Crystal & Space group & System & Functional & Result & experiment \\
\hline
ordered K0.5Na0.5GaO2 & P-1 & - & GGA-PBEsol & CBM effective mass 0.30 m0 & - \\
rutile TiO2 & P42/mnm & +2.25% shear strain between [100] and [001] & GW (G0W0@PBE) & calculated E_g^dir 3.197 eV & unstrained TiO2 (rutile, P42/mnm): smallest direct gap 3.2 eV \\